bimolecular gas-phase exchange IrCl3 + SiH2I2 → IrCl2I + SiH2ClI
functional: ωB97X-D3(BJ)
R_Ir–Cl (reacting bond in reactant 1): 2.18 Å
Ir–Cl Mayer bond order in the first reactant (reacting bond): 1.14
first reactant's Hirshfeld charge on iridium: 0.28 e
length of the reacting Si–I bond in the second reactant: 2.41 Å
MBO of the reacting Si–I bond in reactant 2: 1.18
silicon partial charge in reactant 2 (Hirshfeld scheme): 0.24 e